DFT results

| Compound | Symmetry | Functional | Remark | Enthalpy of mixing ΔH_mix from the F-43m end members Sb4SiSe8 and Sb4SiS8 [meV per atom] |
|---|---|---|---|---|
| Sb4SiSe2S6 | R3m | TPSSh | doubtful: it includes the strain energy of another functional's geometry | 2.649 |
| Sb4SiSe4S4 | Imm2, No. 44 | TPSSh | doubtful: it includes the strain energy of another functional's geometry | 3.923 |